Calculated properties

SbSrZr (No. 139); MACE-MPA-0 (machine-learned potential); volume: 29 Å³ per atom
BBrO₃Pb₂ (No. 150); DFT (LDA); ε(0): 12
K₂SnSrTe₄ (No. 121); DFT-HSE06; calculated min. direct gap: 1.799 eV
AuClCs₂ (No. 123); DFT (LDA); volume: 31 Å³ per atom
Zr2Au2GaAl (P-6m2); LAK (remark: doubtful: it includes the strain energy of another functional's geometry); E_form: -0.6 eV/atom
Ga₄InP₂Sb₃ (No. 160), under 1 GPa; DFT-r2SCAN; lattice constant a: 4.190 Å; unit-cell edge length c: 51.35 Å; calculated density: 5.238 g/cc; average nearest-neighbor distance: 2.486 Å; shortest center-to-vertex distance in the In coordination polyhedron: 2.560 Å; longest In bond length in the first coordination shell: 2.818 Å
SnGeSe2 (Cm); r2SCAN+rVV10; calculated density: 4.819 g/cc; average nearest-neighbor distance: 2.604 Å; lattice constant a: 15.73 Å; unit-cell edge length b: 3.759 Å; unit-cell edge length c: 11.26 Å; conventional unit-cell parameter β: 133.7 °
Si5C (I-4m2), at 5 GPa; mBEEF; volume: 16 Å³ per atom
AuGaSe2 (P42/m); MACE-MPA-0+D3(BJ) (machine-learned potential); E_form: -0.3 eV/atom
Ag₂Ba₂F₂SeTe (No. 99), (100)-plane biaxial strain: +1.5%; DFT-HSE06; lowest optical phonon frequency at Γ (imaginary shown as negative): 42.83 cm-1
half-Heusler AlLiSn; DFT-HSE06; calculated min. direct gap: 1.796 eV
Ba₂FO₃Y (No. 129); SevenNet-l3i5 (machine-learned potential) (remark: without LO-TO splitting); highest-frequency Γ mode without LO–TO splitting: 558 cm-1
AgNb₈ (No. 139), (001)-plane biaxial strain: +0.5%; PET-OMat-S (machine-learned potential); volume: 18 Å³ per atom
Ga₂MgSrZn (No. 119), under 2 GPa; DFT-HSE06; volume: 22 Å³ per atom
AgPd₅Si (No. 123); r2SCAN+SOC; volume: 15 Å³ per atom
CrMn₂Ni (No. 225), (001)-plane biaxial strain: +3.6%; MEAM (force field); volume: 12 Å³ per atom
Hg₃STe₂ (No. 36); DFT-r2SCAN; max. Γ phonon freq. (computed cell): 248.7 cm-1
Se₂TeY₂ (No. 71); DFT (LDA) (remark: without LO-TO splitting); highest-frequency Γ mode without LO–TO splitting: 208 cm-1
Cd₃MgSe₄ (No. 8); DFT-r2SCAN; avg. distance from Cd to its 4 NNs: 2.655 Å; avg. distance from Mg to its 4 NNs: 2.584 Å
MoTaTi₂W₂ (No. 38); DFT-r2SCAN; room-temperature resistivity: 24 micro-ohm cm
MnP-type nickel monosilicide, under uniaxial strain of +2% in the [100] direction; SevenNet-l3i5 (machine-learned potential); energy relative to the unstrained structure: 1.202 meV/atom; applied uniaxial stress (σ > 0 for tension): 1.525 GPa
BiI₆InRb₂ (No. 148); revM06; calculated min. direct gap: 2.866 eV
Bi₄GaIn₅P₂ (No. 5); DFT-PBEsol; lowest optical phonon frequency at Γ (imaginary shown as negative): 22.68 cm-1
AgAl₆ (No. 12), at the lattice parameters of CuAl₆; DFT-r2SCAN; λe-ph: 0.359; mean free path le of conduction electrons at room temperature: 17.58 nm